r²SCAN run on IrAl (CsCl prototype), Σ5 (310)[001] symmetric tilt GB, Cu on Al site, substitutional at an Al site 2.0 Å from the GB plane, one solute per 0.85 nm² (remark: not checked against measurements) finished: segregation energy from a substitutional site in bulk IrAl (negative if bound) = 0.67 eV